DFT results

HexSH adsorbed on Si(100)-(2×1), with one H on each dimer atom, molecular adsorption, coverage 0.85 nm⁻² / r²SCAN+rVV10 (remark: not checked against measurements) / adsorption energy (negative if bound) -0.45 eV
WCl5 adsorbed on the α-cristobalite SiO2 (101) surface with 2.4 OSiMe3 nm⁻² and 2.4 OH nm⁻², molecular adsorption, coverage 0.61 nm⁻² / ωB97M-V//r²SCAN+rVV10 (remark: not checked against measurements; distant slab atoms move, so it may depend on the cell's size; one of several forms of this termination) / adsorption energy (negative if bound) -1.05 eV
MoF6(ads) on bare α-phase Al2O3(0001), molecular adsorption, coverage 0.73 nm⁻² / RPA@PBEsol//r²SCAN+rVV10 (remark: not checked against measurements; partly dissociated, with a bond stretched by over 18%; at best metastable, as a reacted form is lower in r2SCAN+rVV10; a bond of the surface opens) / adsorption energy (negative if bound) -2.05 eV
adsorbed SiH2Cl2 on the Si-terminated (111) surface of C54-phase TiSi2 at a preadsorbed Si coverage of 8.8 atoms nm⁻², lateral cell area: 1.36 nm² / r²SCAN+rVV10//rev-vdW-DF2 (remark: the same calculation in rev-vdW-DF2 missed its lab check on clean surfaces) / adsorption energy (negative if bound) -0.36 eV
Pt(MeCp)Me3 adsorbed on bare Cu(111), molecular adsorption, coverage 1.14 nm⁻² / rev-vdW-DF2 (remark: the same calculation in r2SCAN+rVV10 missed its lab check) / adsorption energy (negative if bound) -0.71 eV
adsorbed C6H6 on Mo(110) with preadsorbed O at 10.7 atoms/nm², lateral cell area: 1.12 nm² / rev-vdW-DF2 (remark: this method missed its lab check on clean surfaces; the layer rearranges into a higher form than its reference, and a lower one may exist; the layer has a lower arrangement that the search missed) / adsorption energy (negative if bound) -1.66 eV / change in adsorption energy from the clean surface (positive if weaker) 0.86 eV
Si(OEt)4 adsorbed on hydroxylated monoclinic HfO2(-111), with 2.3 terminal OH and 2.3 bridging OH per nm², molecular adsorption, coverage 0.76 nm⁻² / RPBE-D3//r²SCAN+rVV10 (remark: not checked against measurements) / adsorption energy (negative if bound) -1.83 eV
MeOH adsorbed on 4H-SiC(0001), with one H on each top Si atom, molecular adsorption, coverage 1.02 nm⁻² / RPBE-D3//r²SCAN+rVV10 (remark: not checked against measurements) / adsorption energy (negative if bound) -0.19 eV
SiH4 adsorbed on Ge(100)-(2×1), with one Cl on each dimer atom, coverage 0.78 per nm², intact / HSE06-D3//r²SCAN+rVV10 (remark: not checked against measurements) / adsorption energy (negative if bound) -0.18 eV
CpH adsorbed on Rh(111) precovered with 7.9 CO per nm², 1.01 nm² cell / r²SCAN+rVV10//rev-vdW-DF2 (remark: the same calculation in rev-vdW-DF2 missed its lab check on clean surfaces; the slab's lower magnetic state isn't used) / adsorption energy (negative if bound) -2.42 eV / change in adsorption energy from the clean surface (positive if weaker) 0.24 eV
atomic O adsorbed on a free sheet of graphene, coverage of 0.77 × 10¹⁴ cm⁻² / rev-vdW-DF2//r²SCAN+rVV10 (remark: not checked against measurements) / adsorption energy (negative if bound) -2.14 eV / adsorption energy (against half a free O2 molecule) 0.95 eV
SiMe3Cl adsorbed on bare rutile SnO2(110), molecular adsorption, coverage 0.78 nm⁻² / HSE06-D3//r²SCAN+rVV10 (remark: not checked against measurements; depends on the slab's thickness; at best metastable, as a reacted form is lower in r2SCAN+rVV10) / adsorption energy (negative if bound) -1.40 eV
SiCl2F2 adsorption on Ru/Si-terminated CsCl-type RuSi(110) / r²SCAN+rVV10//rev-vdW-DF2 (remark: the same calculation in rev-vdW-DF2 missed its lab check) / adsorption energy (negative if bound) -0.42 eV / formation energy (against HF(g), SiH4(g), HCl(g) and H2(g)) -4.84 eV
H2 on the Al/Ni-terminated (110) surface of NiAl at an initial O coverage of 8.5 atoms nm⁻², lateral cell area: 0.94 nm² / r²SCAN+rVV10//rev-vdW-DF2 (remark: the same calculation in rev-vdW-DF2 missed its lab check on clean surfaces) / adsorption energy (negative if bound) -0.09 eV / change in adsorption energy from the clean surface (positive if weaker) -0.05 eV
MoCl5 adsorbed on bare monoclinic WO3(001), coverage 0.92 per nm², intact / r²SCAN+rVV10 (remark: not checked against measurements) / adsorption energy (negative if bound) -1.42 eV
CH4 on fluorinated anatase TiO2(101) (5.2 terminal and 5.2 bridging F per nm²), molecular adsorption, coverage 0.86 nm⁻² / rev-vdW-DF2//r²SCAN+rVV10 (remark: not checked against measurements) / adsorption energy (negative if bound) -0.10 eV
ZnEt2 adsorbed on a free monolayer of WSe2, coverage 0.66 per nm², intact / RPBE-D3//r²SCAN+rVV10 (remark: not checked against measurements) / adsorption energy (negative if bound) -0.65 eV
NF3 adsorbate on OH/NH-terminated β-Si3N4(0001) (6.0 OH nm⁻², 6.0 NH nm⁻²), molecular adsorption, coverage 0.67 nm⁻² / ωB97M-V//r²SCAN+rVV10 (remark: not checked against measurements; the surface is metastable, as it has a lower form) / adsorption energy (negative if bound) -0.28 eV
InMe3 adsorbed on bare CoSi2(111), ending in a Si-Co-Si trilayer, molecular adsorption, coverage 0.91 nm⁻² / vdW-DF2 (remark: not checked against measurements; at best metastable, as a reacted form is lower in r2SCAN+rVV10) / adsorption energy (negative if bound) -0.57 eV
Ru(EtCp)2 adsorbed on TiN(111), with a full layer of O in the places of the next N, molecular adsorption, coverage 0.68 nm⁻² / rev-vdW-DF2 (remark: not checked against measurements; an idealized termination; a bond of the surface opens) / adsorption energy (negative if bound) -0.99 eV
atomic Cl adsorbed on Si-terminated tetragonal MoSi2(112) precovered with 4.8 Cl per nm², lateral cell area: 1.24 nm² / RPBE//rev-vdW-DF2 (remark: the same calculation in rev-vdW-DF2 missed its lab check on clean surfaces; the surface itself rearranges; the layer rearranges into a higher form than its reference, and a lower one may exist) / adsorption energy (negative if bound) -2.45 eV / change in adsorption energy from the clean surface (positive if weaker) 1.00 eV
atomic O adsorbed on bare Ru(10-10), coverage 1.09 per nm² / RPBE (remark: the same calculation in r2SCAN+rVV10 missed its lab check) / adsorption energy (negative if bound) -5.32 eV / adsorption energy (against half a free O2 molecule) -2.42 eV
CH3CHNCH3 adsorbed on Al/Rh-terminated RhAl(110) / r²SCAN+rVV10//rev-vdW-DF2 (remark: the same calculation in rev-vdW-DF2 missed its lab check) / adsorption energy (negative if bound) -1.29 eV / formation energy (against CH4(g), NH3(g) and H2(g)) 2.62 eV
SiH4 adsorbed at the bare (100) facet of MgO, molecular adsorption, coverage 0.71 nm⁻² / ωB97M-V//r²SCAN+rVV10 (remark: not checked against measurements) / adsorption energy (negative if bound) -0.35 eV
acetylacetone (enol) adsorbed on fluorinated wurtzite ZnO(10-10), with 11.9 F per nm², coverage 0.75 per nm², intact / RPBE-D3//r²SCAN+rVV10 (remark: not checked against measurements; the surface is metastable, as it has a lower form; at best metastable, as a reacted form is lower in r2SCAN+rVV10; a bond of the surface opens) / adsorption energy (negative if bound) -0.98 eV